{"compound": "α-cristobalite SiO2(101) with 4.9 NH2 per nm²", "system": "reaction N-H* + Hf(MeCp)2Me(OMe) → N-Hf(MeCp)2Me* + MeOH (Hf(MeCp)2Me(OMe) = methoxo(methyl)bis(methylcyclopentadienyl)hafnium), 1.63 nm² cell, gas at 10 Pa", "method": "transition-state theory on ωB97M-V//r2SCAN+rVV10", "remark": "r2SCAN+rVV10 missed its lab check on sticking probabilities; the slab has a lower form; the surface is metastable, as it has a lower form", "Arrhenius activation energy for reaction from the adsorbed state (250 °C) [eV]": 1.19, "log10[k(250 °C)/s⁻¹] for the adsorbed precursor state reacting": -1.5, "decadic logarithm of the reverse reaction rate constant, k in s⁻¹, at 250 °C": 12.3, "base-10 logarithm of the reactive sticking coefficient, 250 °C": -11.0}
{"compound": "bare TiN(100)", "system": "reaction MoO2Cl2 → MoO2Cl2* (between the inhibitors) at a full inhibitor layer of isopropanol (bound by iPrOH → C3H7O* + ½ H2; 5.0 per nm²), less one molecule per cell,, 1.78 nm² cell", "method": "r2SCAN+rVV10", "remark": "not checked against measurements", "energy change of reaction from isolated reactants to adsorbed products [eV]": -4.01}
{"compound": "clean Mo(110) surface", "system": "reaction Ta(NtBu)(NMe2)3 → Ta(NtBu)(NMe2)2* + NMe2* (Ta(NtBu)(NMe2)3 = (tert-butylimido)tris(dimethylamido)tantalum) at a full inhibitor layer of (dimethylamino)trimethylsilane (bound by SiMe3(NMe2) → SiC5H14N* + ½ H2; 2.0 per nm²), 10 Pa gas pressure, 1.54 nm² cell", "method": "transition-state theory on r2SCAN+rVV10", "remark": "not checked against measurements; from a constrained structure, not a true saddle; the inhibitors move aside, over an unknown barrier; with estimated vibrations", "log10 of the forward prefactor in s⁻¹ at 250 °C, with the adsorbed state as the initial state": 9.7, "log10[k(250 °C)/s⁻¹] for the adsorbed precursor state reacting": -7.8}
{"compound": "a-Si3N4 with 4.3 F/nm² and 4.3 NH/nm²", "system": "reaction Ru(PhEt)(Et-chd) → Ru(PhEt)* + Et-chd (Ru(PhEt)(Et-chd) = (1-ethyl-1,4-cyclohexadiene)(ethylbenzene)ruthenium), A = 1.16 nm² per cell", "method": "optB88-vdW//r2SCAN+rVV10", "remark": "not checked against measurements; its edge-sharing tetrahedra may be unusually reactive; one patch of a glass that a learned potential made; the slab has a lower form", "energy change of reaction from isolated reactants to adsorbed products [eV]": -0.34, "overall energy change of reaction from isolated reactants to isolated products [eV]": 0.31, "by-product desorption energy [eV]": 0.65}